DFT results

Task: estimate the r2SCAN+rVV10 result for a (31-2) slab of Y4N2Te2S (space group C2/m).
Answer: surface energy 0.75 J/m2

Task: estimate the DFT (r2SCAN) result for Pr3Mg (space group I4/mmm) (remark: 4f moments left out).
Answer: net magnetic moment 0.00 μB/atom

Task: estimate the DFT (r2SCAN) result for BaMg10Al2 (space group Fmmm).
Answer: shear modulus 29 GPa and Young's modulus 69 GPa

Task: estimate the r2SCAN+rVV10 result for the (10-12) surface of ScAuGe (space group P63mc).
Answer: surface energy 1.48 J/m2

Q: What does hybrid DFT (HSE06) give for Ca2GaGeN (space group P2_1/m)?
A: The calculated band gap is 0.00 eV.

Task: estimate the HSE06 (on a learned potential's structures, which DFT didn't relax again where its forces were small, with any size correction from that potential's own relaxations, and in HSE06's lattice) result for rhodochrosite (MnCO3) (space group R-3c) (remark: here with no correction for the supercell's size).
Answer: migration barrier for interstitial Cu along the easiest path, by HSE06 0.688 eV

Q: What does hybrid DFT (HSE06) give for Na3SiO3(NH2) (space group P-1)?
A: The calculated least direct gap is 5.43 eV.

Q: What does DD-r2SCANH with spin-orbit coupling give for Mg5CdS6 (space group C2/m)?
A: The calculated band gap is 3.81 eV.

Task: estimate the DD-RSH-CAM with spin-orbit coupling result for Mg3TeO6 (space group R-3).
Answer: calculated band gap 7.23 eV

Task: estimate the DFT (r2SCAN) result for a (221) slab of SrSmGa3O7 (space group Cmm2).
Answer: surface energy 1.14 J/m2

Q: What does r2SCAN+rVV10 give for the (132) surface of Cd4ZnTe5 (space group I-4) (against: Si)?
A: The semilocal ionisation energy is 5.50 eV and the semilocal electron affinity is 4.22 eV.

Task: estimate the DFT (r2SCAN) result for ScZr4N6 (space group C2/m).
Answer: formation energy -1.88 eV/atom